Simulation summary

InB4PSb3As (P1)
functional: r²SCAN
mean distance from As to its 3 nearest neighbours: 2.153 Å

V4C2As3P (Pm, #6)
functional: rVV10
mean distance from As to its 3 nearest neighbours: 2.639 Å
mean distance from P to its 3 nearest neighbours: 2.485 Å

Sb2AsS2 (C2/m, #12)
functional: r2SCAN+D3(BJ)
mean distance from As to its 3 nearest neighbours: 2.603 Å

SbAsP2 (Cm, #8)
functional: r2SCAN+D3(BJ)
mean distance from As to its 3 nearest neighbours: 2.375 Å
mean distance from Sb to its 3 nearest neighbours: 2.566 Å

GaB4As2P2Sb (P1)
functional: r²SCAN
mean distance from As to its 3 nearest neighbours: 2.096 Å

Fe2AsPTe2 (P-1)
functional: HSE06
mean distance from As to its 3 nearest neighbours: 2.312 Å